DFT results

HSEsol run on AgAu7CuSn2 in Cm (remark: doubtful: the cell and its end members may not have kept one structure) finished: mixing enthalpy with respect to C2/m Au8CuSn2 and C2/m Ag8CuSn2 = -10.89 meV per atom
SG4 run on Ag5Au3CuSn2 in Cm (remark: doubtful: it includes the strain energy of another functional's geometry) finished: mixing enthalpy with respect to C2/m Au8CuSn2 and C2/m Ag8CuSn2 = 26.24 meV per atom